Simulation summary

MoTa3W4(110) (P4/mmm), film thickness 6.8 Å by r2SCAN+SOC (remark: doubtful) → D(E) averaged from about 0.2 eV below to about 0.2 eV above EF 0.858 states/eV per atom
ordered AlP0.8Sb0.2(100) (I-4), film thickness 17.7 Å by rev-vdW-DF2 (remark: doubtful: it includes the strain energy of another functional's geometry) → E_surf 1.5 J m⁻²
C3Si2W(100) (Imm2), film thickness 4.6 Å by optB88-vdW → theoretical VBM–CBM gap 0.0 eV
Ge5Si (P2_1) by PET-OMAD-S (machine-learned potential) (remark: without LO-TO splitting) → highest optical phonon frequency at Γ 377 cm^-1